Calculated properties

| formula | space group | system | functional | remark | result |
|---|---|---|---|---|---|
| Bi2MnNiO6 | P21/c | Sb substituting for Bi, 1 in 8 | PBE0-1/3 | - | theoretical maximum bandgap in the neighbourhood of the Fermi energy 3.423 eV; theoretical gap between the highest occupied and lowest unoccupied levels 3.423 eV; total spin magnetic moment of the cell 20 μ_B; maximum local spin moment 2.843 μ_B |
| MnNi2 | - | thin (001)-oriented layer, approximately 11 Å thick, {100} in cubic notation, with cobalt replacing the outermost manganese | HSE06 | - | vacuum work function 4.4 eV |
| Ga4BP5 | R3m | - | HISS | - | theoretical energy band gap 1.8 eV |
| PdAgO3 | Cmmm | neutral point defect Ag(Pd), supercell size: 30 atoms | HSEsol | - | density of states within about 0.4 eV of the Fermi energy 0.231 states/eV per atom |
| MgPtAs(110) slab | F-43m | 12.8 Å thin film | LDA | doubtful: it includes the strain energy of another functional's geometry | E_surf 1.2 J/m^2 |
| NiAlP | - | (110) film, about 12 Å thick (on the ordered crystal's own axes) | HSE06 | - | theoretical energy band gap 0.0 eV |
| Zr2RhPt3Si4 | P-4m2 | neutral point defect V(Si) (site 3 of 3), supercell size: 40 atoms | MS-B86bl | - | density of states within about 0.4 eV of the Fermi energy 0.330 states/eV per atom |
| WTiMo2Se8 | Imm2 | neutral Se vacancy (site 4 of 4), 24-atom cell | optB88-vdW | - | density of states within about 0.4 eV of the Fermi energy 0.219 states/eV per atom |
| K2S3 (potassium trisulfide) | Cmc21 | (100)-oriented surface, 7.2 Å thin film | PBEsol | - | ionization potential (IP) 4.7 eV |
| CaAuIn(100) slab | Pnma | 14.6 Å thin film | PBEsol | - | density of states within about 0.2 eV of the Fermi energy 0.495 states/eV per atom |
| YPt2Al(11-20) slab | R-3m | 4.3 Å thin film | r2SCAN | doubtful | density of states within about 0.2 eV of the Fermi energy 0.280 states/eV per atom |
| Ca2Pd3AuAl4 | P-4m2 | point defect Zr(Ca), sublattice concentration 1/8 | r2SCAN | - | substitutional energy 0.7 eV |
| MgPd2As(001) slab | Pnma | 14.0 Å thin film | HSEsol | - | theoretical energy band gap 0.0 eV |
| RbH2SeI | Pmma | Br substituting for I, 1 in 8 | r2SCAN | - | a 10.11 Å; lattice parameter b 5.243 Å; unit-cell edge length c 6.306 Å; average distance from the dopant site to its 2 nearest neighbors 2.606 Å; lattice volume change on a per-atom basis -1.001 % |
| Ti4GeSb7 | Pm | neutral Ti vacancy (site 4 of 4), 24-atom cell, from the pure elements | PBEsol | - | E_f 2.3 eV |
| Cd5S2Se3 | C2 | (100) surface, 9.5 Å film | PBEsol | - | CBM depth below vacuum 4.7 eV |
| Ba2AgAuSb2 | P-6m2 | Si substituting for Sb (next to 3 Ag), 1 in 8 | optB88-vdW | - | density of states within about 0.4 eV of the Fermi energy 0.262 states/eV per atom |
| BaCaZn(110) slab | P4/mmm | 5.5 Å thin film | r2SCAN | - | avg. NN distance r_NN 3.162 Å; geometric slab thickness excluding atomic radii 3.267 Å; shortest interatomic distance d_min 3.007 Å |
| TiTaWAl | F-43m | (110) surface, 9.0 Å film | PET-OMat-S (machine-learned potential) | - | E_surf 2.2 J/m^2 |
| akimotoite (MgSiO3) | R-3 | C substituting for O, 1 in 42 | vdW-DF | - | theoretical gap between the highest occupied and lowest unoccupied levels 1.208 eV |
| AgP2VS6 | P2/c | two-dimensional crystal, 1 ML | r2SCAN+D3(BJ) | not the ground state | ionization potential (IP) 6.1 eV |
| VW5Mo6 | Immm | neutral point defect Vac(Mo) (next to 1 V and 7 W), supercell size: 24 atoms | HSE06 | - | density of states within about 0.4 eV of the Fermi energy 0.402 states/eV per atom |
| Au3Sb2(11-20) slab | R-3m | 7.9 Å thin film | PBEsol | - | E_surf 0.8 J/m^2 |
| V4Cr(10-11) slab | R-3m | 6.9 Å thin film | HSE06 | - | density of states within about 0.2 eV of the Fermi energy 0.799 states/eV per atom |